Calculated properties

At the r2SCAN level, a self-trapped hole in SrV2O6 (space group C2/m) (remark: The perfect crystal gains by a distortion that a defect or a carrier set off in another calculation, so it is probably unstable at 0 K, and these numbers are for the undistorted form) shows a trapping energy of 0.70 eV, a level above valence band of 1.97 eV and a distortion energy of 1.22 eV. At the r2SCAN with HSE06 band edges level, Gd_Ba in Ruddlesden-Popper Ba2SnO4 (space group I4/mmm, #139) shows an emission width at 300 K (hole capture at charge -1) of 0.58 eV. According to r2SCAN, the (01-15) surface of AuInO2 (space group R-3m) (ending in half a plane of Au over O, from the bulk band edges) has an electron affinity of 4.75 eV. According to r2SCAN+rVV10 with HSE06 band edges, Cr_In in tetragonal Ag2InAlSe4 (space group I-4, #82) has an emission width at 300 K (electron capture at charge +1) of 0.27 eV.